Computed values

r2SCAN shifted to the HSE06 gap run on La2AuS4 [P21/c, #14] finished: n∞ = 2.73, high-frequency relative permittivity = 7.43, refractive index n (λ = 589 nm) = 2.95, optical anisotropy Δn in the long-wavelength limit = 0.035, birefringence at 589 nm = 0.036, direct absorption onset at α = 1 μm⁻¹ = 2.75 eV
r2SCAN shifted to the HSE06 gap+SOC run on Rb2PbGeI6 [Fm-3m, #225] finished: n∞ = 2.86, high-frequency relative permittivity = 8.21, refractive index n (λ = 589 nm) = 3.11, direct absorption onset at α = 1 μm⁻¹ = 0.62 eV, calculated onset energy in excess of the band gap Eg = 0.22 eV, direct absorption onset at α = 10 μm⁻¹ = 1.56 eV
r2SCAN+rVV10 shifted to the HSE06 gap run on C12H20N4O12P4 [P-1, #2] finished: n∞ = 1.64, high-frequency relative permittivity = 2.69, refractive index n (λ = 589 nm) = 1.66, optical anisotropy Δn in the long-wavelength limit = 0.195, birefringence at 589 nm = 0.213, Abbe number = 41
r2SCAN shifted to the HSE06 gap run on KTl4F5 [I4/m, #87] finished: n∞ = 1.94, high-frequency relative permittivity = 3.75, refractive index n (λ = 589 nm) = 2.01, optical anisotropy Δn in the long-wavelength limit = 0.017, birefringence at 589 nm = 0.017, Abbe number = 17
r2SCAN+rVV10 shifted to the HSE06 gap run on Ca3TeS2 [P-3m1] finished: n∞ = 2.28, high-frequency relative permittivity = 5.20, refractive index n (λ = 589 nm) = 2.41, optical anisotropy Δn in the long-wavelength limit = 0.004, birefringence at 589 nm = 0.013, direct absorption onset at α = 1 μm⁻¹ = 2.94 eV
r2SCAN+rVV10 shifted to the HSE06 gap run on Sr3Al2Bi4 [C2/c, #15] finished: n∞ = 3.50, high-frequency relative permittivity = 12.2, refractive index n (λ = 589 nm) = 4.54, optical anisotropy Δn in the long-wavelength limit = 0.198, birefringence at 589 nm = 0.782, direct absorption onset at α = 1 μm⁻¹ = 1.14 eV
r2SCAN shifted to the HSE06 gap run on Ca2ZnWO6 [C2/m, #12] finished: n∞ = 2.09, high-frequency relative permittivity = 4.37, refractive index n (λ = 589 nm) = 2.15, optical anisotropy Δn in the long-wavelength limit = 0.026, birefringence at 589 nm = 0.030, Abbe number = 27
r2SCAN+rVV10 shifted to the HSE06 gap run on Ag2ZnP2S6 [C2/c] finished: n∞ = 2.53, high-frequency relative permittivity = 6.41, refractive index n (λ = 589 nm) = 2.67, optical anisotropy Δn in the long-wavelength limit = 0.325, birefringence at 589 nm = 0.385, Abbe number = 14
r2SCAN+rVV10 shifted to the HSE06 gap run on C14H6N4O7 [P21] finished: n∞ = 1.91, high-frequency relative permittivity = 3.65, refractive index n (λ = 589 nm) = 2.04, optical anisotropy Δn in the long-wavelength limit = 0.375, birefringence at 589 nm = 0.468, direct absorption onset at α = 1 μm⁻¹ = 2.51 eV
r2SCAN+rVV10 shifted to the HSE06 gap run on CaCeAc2P4 [P2/m] finished: n∞ = 3.93, high-frequency relative permittivity = 15.4, refractive index n (λ = 589 nm) = 3.00, optical anisotropy Δn in the long-wavelength limit = 0.206, birefringence at 589 nm = 0.294, direct absorption onset at α = 1 μm⁻¹ = 0.50 eV
r2SCAN shifted to the HSE06 gap run on Ba2PdTeO6 [C2/m, #12] finished: n∞ = 2.08, high-frequency relative permittivity = 4.32, refractive index n (λ = 589 nm) = 2.17, optical anisotropy Δn in the long-wavelength limit = 0.062, birefringence at 589 nm = 0.072, direct absorption onset at α = 1 μm⁻¹ = 2.62 eV
r2SCAN+rVV10 shifted to the HSE06 gap run on InSe (indium(II) selenide) [C2/m, #12] finished: n∞ = 2.79, high-frequency relative permittivity = 7.77, refractive index n (λ = 589 nm) = 3.26, optical anisotropy Δn in the long-wavelength limit = 0.371, birefringence at 589 nm = 0.905, direct absorption onset at α = 1 μm⁻¹ = 1.96 eV; vs lab value: InSe (phase not stated): electronic permittivity 6.2 (in the basal plane)
r2SCAN+rVV10 shifted to the HSE06 gap run on Tl5AsBr8 [F-43m, #216] finished: n∞ = 2.12, high-frequency relative permittivity = 4.52, refractive index n (λ = 589 nm) = 2.33, direct absorption onset at α = 1 μm⁻¹ = 2.69 eV, calculated onset energy in excess of the band gap Eg = 0.13 eV, direct absorption onset at α = 10 μm⁻¹ = 2.83 eV
r2SCAN+rVV10 shifted to the HSE06 gap run on C8H24Cl2N2Si4 [P21/c, #14] finished: n∞ = 1.58, high-frequency relative permittivity = 2.51, refractive index n (λ = 589 nm) = 1.60, optical anisotropy Δn in the long-wavelength limit = 0.028, birefringence at 589 nm = 0.031, Abbe number = 55
r2SCAN+rVV10 shifted to the HSE06 gap run on GdSbTe3 [R3m, #160] finished: n∞ = 4.04, high-frequency relative permittivity = 16.3, refractive index n (λ = 589 nm) = 4.53, optical anisotropy Δn in the long-wavelength limit = 0.279, birefringence at 589 nm = 0.037, direct absorption onset at α = 1 μm⁻¹ = 1.11 eV
r2SCAN+U+rVV10 shifted to the HSE06 gap run on Cs2CuNiCl6 [I4/mmm, #139] finished: n∞ = 1.99, high-frequency relative permittivity = 3.96, refractive index n (λ = 589 nm) = 2.16, optical anisotropy Δn in the long-wavelength limit = 0.207, birefringence at 589 nm = 0.357, direct absorption onset at α = 1 μm⁻¹ = 2.71 eV
r2SCAN shifted to the HSE06 gap run on Na2NpTeO7 [Ama2, #40] finished: n∞ = 1.89, high-frequency relative permittivity = 3.57, refractive index n (λ = 589 nm) = 1.94, optical anisotropy Δn in the long-wavelength limit = 0.021, birefringence at 589 nm = 0.021, Abbe number = 26
r2SCAN shifted to the HSE06 gap run on Lu4Zr3O12 [P-1, #2] finished: n∞ = 2.01, high-frequency relative permittivity = 4.02, refractive index n (λ = 589 nm) = 2.04, optical anisotropy Δn in the long-wavelength limit = 0.043, birefringence at 589 nm = 0.046, Abbe number = 47
r2SCAN+U shifted to the HSE06 gap run on K2USbO6 [Fm-3m, #225] finished: n∞ = 1.93, high-frequency relative permittivity = 3.73, refractive index n (λ = 589 nm) = 1.97, Abbe number = 34, direct absorption onset at α = 1 μm⁻¹ = 4.92 eV, calculated onset energy in excess of the band gap Eg = 1.35 eV
r2SCAN+U shifted to the HSE06 gap run on Ce2SiO4Se [Pbcm, #57] finished: n∞ = 2.08, high-frequency relative permittivity = 4.33, refractive index n (λ = 589 nm) = 2.13, optical anisotropy Δn in the long-wavelength limit = 0.050, birefringence at 589 nm = 0.048, Abbe number = 28
r2SCAN shifted to the HSE06 gap run on SrPdF5 [C2/c, #15] finished: n∞ = 1.76, high-frequency relative permittivity = 3.10, refractive index n (λ = 589 nm) = 1.92, optical anisotropy Δn in the long-wavelength limit = 0.492, birefringence at 589 nm = 0.825, direct absorption onset at α = 1 μm⁻¹ = 3.07 eV
r2SCAN+rVV10 shifted to the HSE06 gap run on ordered CsBr0.8Cl0.2 [Immm, #71] finished: n∞ = 1.61, high-frequency relative permittivity = 2.60, refractive index n (λ = 589 nm) = 1.64, optical anisotropy Δn in the long-wavelength limit = 0.001, birefringence at 589 nm = 0.001, Abbe number = 39
r2SCAN+rVV10 shifted to the HSE06 gap run on CdInF3 [C2/m, #12] finished: n∞ = 2.15, high-frequency relative permittivity = 4.61, refractive index n (λ = 589 nm) = 2.49, optical anisotropy Δn in the long-wavelength limit = 0.554, birefringence at 589 nm = 0.978, direct absorption onset at α = 1 μm⁻¹ = 2.28 eV
r2SCAN+rVV10 shifted to the HSE06 gap run on Sr3AsN [P21/m, #11] finished: n∞ = 2.43, high-frequency relative permittivity = 5.91, refractive index n (λ = 589 nm) = 2.88, optical anisotropy Δn in the long-wavelength limit = 0.128, birefringence at 589 nm = 0.358, direct absorption onset at α = 1 μm⁻¹ = 1.52 eV
r2SCAN shifted to the HSE06 gap run on Sr2MgH6 [P-3m1, #164] finished: n∞ = 2.01, high-frequency relative permittivity = 4.05, refractive index n (λ = 589 nm) = 2.09, optical anisotropy Δn in the long-wavelength limit = 0.022, birefringence at 589 nm = 0.030, Abbe number = 19
r2SCAN+U+rVV10 shifted to the HSE06 gap run on MnIF [P21/c, #14] finished: n∞ = 1.94, high-frequency relative permittivity = 3.78, refractive index n (λ = 589 nm) = 2.00, optical anisotropy Δn in the long-wavelength limit = 0.034, birefringence at 589 nm = 0.038, Abbe number = 25
r2SCAN shifted to the HSE06 gap run on Ag4HgGe2S7 [Cc, #9] finished: n∞ = 2.59, high-frequency relative permittivity = 6.70, refractive index n (λ = 589 nm) = 2.88, optical anisotropy Δn in the long-wavelength limit = 0.097, birefringence at 589 nm = 0.140, direct absorption onset at α = 1 μm⁻¹ = 1.72 eV
r2SCAN+rVV10 shifted to the HSE06 gap run on CaPbSn2S4 [P2/m, #10] finished: n∞ = 3.73, high-frequency relative permittivity = 13.9, refractive index n (λ = 589 nm) = 4.17, optical anisotropy Δn in the long-wavelength limit = 0.123, birefringence at 589 nm = 0.133, direct absorption onset at α = 1 μm⁻¹ = 0.58 eV
r2SCAN+rVV10 shifted to the HSE06 gap run on CsLi2ICl2 [P21/m, #11] finished: n∞ = 1.69, high-frequency relative permittivity = 2.84, refractive index n (λ = 589 nm) = 1.71, optical anisotropy Δn in the long-wavelength limit = 0.005, birefringence at 589 nm = 0.005, Abbe number = 38
r2SCAN+U shifted to the HSE06 gap run on Zn2MnO3 [Cc, #9] finished: n∞ = 2.00, high-frequency relative permittivity = 3.99, refractive index n (λ = 589 nm) = 2.20, optical anisotropy Δn in the long-wavelength limit = 0.004, birefringence at 589 nm = 0.107, direct absorption onset at α = 1 μm⁻¹ = 1.91 eV
r2SCAN shifted to the HSE06 gap run on hexagonal delafossite YCuO2 finished: n∞ = 2.05, high-frequency relative permittivity = 4.22, refractive index n (λ = 589 nm) = 2.14, optical anisotropy Δn in the long-wavelength limit = 0.142, birefringence at 589 nm = 0.183, Abbe number = 17
r2SCAN+U shifted to the HSE06 gap run on Sr3MnSn2O9 [P-3m1, #164] finished: n∞ = 2.09, high-frequency relative permittivity = 4.36, refractive index n (λ = 589 nm) = 2.17, optical anisotropy Δn in the long-wavelength limit = 0.003, birefringence at 589 nm = 0.009, Abbe number = 16